Simulation summary

Within r2SCAN, TiV2P [Cmcm] is found to have an electrons per atom (filled shells, Ti 3d) of 3.0, a band centre from the Fermi level (filled shells, Ti 3d) of -1.60 eV, an electrons per atom (filled shells, V 3d) of 4.0, a band centre from the Fermi level (filled shells, V 3d) of -1.66 eV, an electrons per atom (filled shells, P 3p) of 3.8 and a band centre from the Fermi level (filled shells, P 3p) of -4.83 eV.